| crystal | symmetry | case | method | remark | surface formation energy [J/m2] |
|---|---|---|---|---|---|
| YTaN2O | Pnma | (100) surface, 8.5 Å film | HISS+SOC | doubtful: it includes the strain energy of another functional's geometry | 1.86 |
| Mg2Sc6N(111) surface | Fm-3m | 20.9 Å thick film | GAM | doubtful: it includes the strain energy of another functional's geometry | 1.55 |
| MoCo2Al | Fm-3m | (110) surface, 10.3 Å film | DFT-HSE06 | doubtful: it includes the strain energy of another functional's geometry | 2.70 |
| SnHgS2(100) surface | P-1 | 3.7 Å thick film | DFT-r2SCAN | - | 0.24 |
| Ru4Rh3(0001) surface | P6_3/m | 10.7 Å thick film | DFT (LDA) | doubtful: it includes the strain energy of another functional's geometry | 3.14 |
| TlFeS2(100) surface | C2/m | 10.1 Å thick film | DFT-PBEsol | not the ground state; doubtful | 0.24 |
| CsUAuSe3(110) surface | Cmcm | 8.0 Å thick film | DFT-PBEsol | - | 0.49 |
| Ru5Ir6Co(001) surface | Immm | 17.0 Å thick film | r²SCAN+rVV10 | doubtful: it includes the strain energy of another functional's geometry | 3.71 |
| KBH4 | P42/nmc | (001) surface, 13.0 Å film | DFT-HSE06 | - | 0.11 |
| Ba2GeNAs | P21/m | (010) surface, 6.3 Å film | optPBE-vdW | doubtful: it includes the strain energy of another functional's geometry | 0.49 |
| Au3Ag2In2 | C2/m | (110) surface, 7.6 Å film | DFT (LDA) | doubtful: it includes the strain energy of another functional's geometry | 1.36 |
| PtCu3(111) surface | Pm-3m | 10.6 Å thick film | AM05 | - | 1.98 |
| AgAuPdSn | P3m1 | (11-20) surface, 9.2 Å film | DFT-HSE06 | doubtful: it includes the strain energy of another functional's geometry | 0.66 |
| YTlSSe(11-20) surface | P6_3mc | 6.0 Å thick film | DFT-r2SCAN | - | 0.68 |
| Au6AgSn8 | R-3 | (10-11) surface, 13.1 Å film | DFT-PBEsol | - | 0.50 |
| La2HfZrPt2(001) surface | Ibam | 4.7 Å thick film | PET-MAD-S 1.6 (machine-learned potential) | - | 1.09 |